formula	space group	method	heat of formation [eV/atom]
NbSeS	#187	r2SCAN+rVV10	-1.11
NiSiSb	#14	r2SCAN meta-GGA	-0.14
Bi2OF4	C2/c	r2SCAN meta-GGA	-2.34
IrTa₂Ti	#131	r2SCAN meta-GGA	-0.58
U₂PaRb₃Se₆	#12	r2SCAN+rVV10	-1.59
Sc₂C	#227	r2SCAN meta-GGA	-0.57
LuEuS₂	#166	r2SCAN meta-GGA	-2.29
ScZr2Zn	Cm	r2SCAN meta-GGA	-0.12
CrAg₂Cl₆	#2	r2SCAN+U+rVV10	-0.92
Ru₆Ta₂B	#225	r2SCAN meta-GGA	-0.37
Cd₄SiSe₆	#9	r2SCAN+rVV10	-0.68
Au₈Mg₂Ge	#71	r2SCAN meta-GGA	-0.24
Sn₃PS₄Cl₃	#146	r2SCAN+rVV10	-0.68
PaNi₂TeO₈	#65	r2SCAN+U	-1.86
AlGa₂MgSr	#119	r2SCAN meta-GGA	-0.44
SrLiSeI	#166	r2SCAN+rVV10	-1.82
Au₆Nb₂Hf	#166	r2SCAN meta-GGA	-0.29
ZrPa₂Na₃Se₆	#12	r2SCAN meta-GGA	-1.53
AuNa₂K₃P₂	#194	r2SCAN+rVV10	-0.49
Au₃Ba₆Sb	#11	r2SCAN meta-GGA	-0.78
Cs3BeCl5	I4/mcm	r2SCAN+rVV10	-2.22
LaAu3Al7	R-3c	r2SCAN meta-GGA	-0.56
Ba2Eu3Cu2Mn2O12	I4/mmm	r2SCAN+U	-2.47
Sc₄SbAs₂Se	#10	r2SCAN meta-GGA	-1.55
Mn₂BiLaO₆	#26	r2SCAN+U	-2.34
GaAuSe₂	#5	r2SCAN+rVV10	-0.32
WMnYNaO₆	#4	r2SCAN+U	-2.70
TiAg₃NaS₄	#215	r2SCAN meta-GGA	-0.83
Al₄Au₂Sc	#62	r2SCAN meta-GGA	-0.57
CsSrNpCl6	P-31c	r2SCAN+U	-2.51
BiSc₆P₂S₃	#12	r2SCAN meta-GGA	-1.74
PbRbPSe₄	#11	r2SCAN+rVV10	-0.68